Computed values

r²SCAN gives Al on Mg's site next to a vacancy of Mg in MgO (Fm-3m) (charge -1) (remark: such values missed their lab check, which had only other elements) an initial-state EB(defective) − EB(pristine) for Mg 2p, averaged over 2 atoms 3.2 Å from the defect center of -0.24 eV, an initial-state EB(defective) − EB(pristine) for Mg 2p, averaged over 2 atoms 3.8 Å from the defect center of -0.54 eV, an initial-state Mg 2p core-level binding energy shift relative to the pristine crystal for an atom 4.3 Å from the defect center of -0.52 eV, an initial-state EB(defective) − EB(pristine) for Mg 2p, averaged over 2 atoms 4.5 Å from the defect center of -0.66 eV and an initial-state EB(defective) − EB(pristine) for Mg 2p, averaged over 2 atoms 5.3 Å from the defect center of -0.65 eV.